{"formula": "V3MgO8", "sg": "P21/c, No. 14", "xc": "r²SCAN+U", "⟨V_Bader⟩(Mg) [Å^3]": 4.8, "⟨V_Bader⟩(V) [Å^3]": 7.4, "⟨V_Bader⟩(O) [Å^3]": 15.2}
{"formula": "InCuPd2", "sg": "I4/mmm, No. 139", "xc": "DFT-r2SCAN", "lightness (L*)": 80, "redness (a*)": -1, "b* value": 4, "C*": 4}
{"formula": "VAlLa2O6", "sg": "P21/c, No. 14", "xc": "r²SCAN+U", "mh at 4° to [100] [m_0]": 15, "b-axis hole mass mh,b [m_0]": 16, "hole effective mass at 4° from the c* axis [m_0]": 21}
{"formula": "Li2BaGeTe4", "sg": "I-42m", "xc": "r²SCAN+rVV10", "electron eff. mass (ab plane) [m_0]": 0.34, "me* along c [m_0]": 0.28}